According to r2SCAN on HSE06 geometries, B on Si's site next to C on Si's site in 4H-SiC in P63mc (4H polytype, charge 0, spin 1/2, on the quasi-cubic site of Si and the quasi-cubic site of Si, about C1 symmetry) has a spin population summed over all B atoms of 0.02 electrons, a spin population summed over all C atoms of 0.93 electrons and a spin population summed over all Si atoms of 0.06 electrons. According to r2SCAN on HSE06 geometries, a complex of B on the N site and N on the B site in h-boron nitride in P6_3/mmc (q = -1, S = 1/2, approximately C1 symmetry, experimental lattice) (remark: this charge is never the stable one) has a spin population summed over all B atoms of 0.90 electrons and a spin population summed over all N atoms of 0.10 electrons. According to DD-PBE0 on HSE06 geometries, a complex of a substitutional B impurity at the Si site and a substitutional P impurity at the Si site in sinoite (disilicon dinitride oxide) (defect charge -1, electron spin 1/2, point symmetry ~C1) (remark: this charge is never the stable one) has a spin population summed over all B atoms of 0.06 electrons, a spin population summed over all N atoms of 0.27 electrons, a spin population summed over all O atoms of 0.14 electrons, a spin population summed over all P atoms of 0.42 electrons and a spin population summed over all Si atoms of 0.12 electrons.